First-principles data

[DFT-r2SCAN] MgHf4S8 (C2/m), Br substituting for S (site 2 of 3), 1 in 16: lattice constant a = 12.44 Å, lattice constant b = 7.192 Å, cell parameter along the c axis = 8.803 Å, ⟨d_NN⟩ (dopant site, 3-fold coordination) = 2.777 Å, per-atom volume change ΔV/V_0 = 0.324 %
[DFT-r2SCAN] cesium hydride (No. 187), Ba_Cs, 1 of 18 replaced: lattice constant a = 4.282 Å, cell parameter along the c axis = 3.924 Å, ⟨d_NN⟩ (dopant site, 6-fold coordination) = 2.767 Å, per-atom volume change ΔV/V_0 = -1.718 %
[DFT-r2SCAN] Ba4Ta2O9 (P63/m), Hf substituting for Ta, 1 in 4: lattice constant a = 6.128 Å, cell parameter along the c axis = 16.54 Å, ⟨d_NN⟩ (dopant site, 3-fold coordination) = 1.983 Å, per-atom volume change ΔV/V_0 = 1.158 %
[DFT-r2SCAN] Zn7MgO8 (No. 160), Al_Zn (site 1 of 7), 1 of 21 replaced: lattice constant a = 3.222 Å, cell parameter along the c axis = 62.97 Å, ⟨d_NN⟩ (dopant site, 4-fold coordination) = 1.794 Å, per-atom volume change ΔV/V_0 = -0.044 %
[r²SCAN+rVV10] SnMn2S6 (No. 12): lattice constant a = 13.09 Å, lattice constant b = 3.482 Å, cell parameter along the c axis = 8.170 Å, ρ = 3.894 g/cm3, average nearest-neighbor distance ⟨d_NN⟩ = 2.369 Å, conventional unit cell angle β = 105.4 °
[DFT-r2SCAN] AlZnCa6 (No. 12): lattice constant a = 7.545 Å, lattice constant b = 7.545 Å, cell parameter along the c axis = 10.24 Å
[DFT-r2SCAN] Ti2Ta2GeSi (P4mm): lattice constant a = 3.617 Å, cell parameter along the c axis = 7.273 Å
[DFT-r2SCAN] AlCu3Nb2 (No. 194), Hf_Nb, 1 of 12 replaced: lattice constant a = 4.968 Å, cell parameter along the c axis = 7.951 Å, ⟨d_NN⟩ (dopant site, 16-fold coordination) = 2.940 Å, per-atom volume change ΔV/V_0 = 0.705 %
[DFT-r2SCAN] ZnY5Mg4 (No. 123), Ca_Y (site 2 of 3), Ca doping level: 20%: lattice constant a = 3.722 Å, cell parameter along the c axis = 19.70 Å, ⟨d_NN⟩ (dopant site, 14-fold coordination) = 3.616 Å, per-atom volume change ΔV/V_0 = 2.350 %
[DFT-r2SCAN] IrFr3F6 (No. 225): lattice constant a = 9.707 Å
[DFT-r2SCAN] γ-titanium aluminide, In_Ti, 1 of 16 replaced: lattice constant a = 2.824 Å, cell parameter along the c axis = 4.076 Å, ⟨d_NN⟩ (dopant site, 12-fold coordination) = 2.880 Å, per-atom volume change ΔV/V_0 = 1.241 %
[DFT-r2SCAN] Al2Sc4YN7 (No. 12): lattice constant a = 10.43 Å, lattice constant b = 3.138 Å, cell parameter along the c axis = 9.572 Å
[DFT-r2SCAN] VFrTe2 (No. 15): lattice constant a = 8.362 Å, lattice constant b = 13.92 Å, cell parameter along the c axis = 6.425 Å, ρ = 5.107 g/cm3, average nearest-neighbor distance ⟨d_NN⟩ = 2.966 Å, conventional unit cell angle β = 113.0 °
[DFT-r2SCAN] ScAgSnS4 (Imma), Ge substituting for Sn, 1 in 4: lattice constant a = 7.560 Å, lattice constant b = 7.571 Å, cell parameter along the c axis = 10.71 Å, ⟨d_NN⟩ (dopant site, 6-fold coordination) = 2.457 Å, per-atom volume change ΔV/V_0 = -1.675 %
[HSE06+D3] Sn2TeS6 (No. 162): lattice constant a = 6.399 Å, cell parameter along the c axis = 6.101 Å, ρ = 4.279 g/cm3, average nearest-neighbor distance ⟨d_NN⟩ = 2.571 Å, mean layer spacing = 6.101 Å
[DFT-r2SCAN] Ga5InP2As4 (No. 8): lattice constant a = 14.89 Å, lattice constant b = 3.991 Å, cell parameter along the c axis = 9.561 Å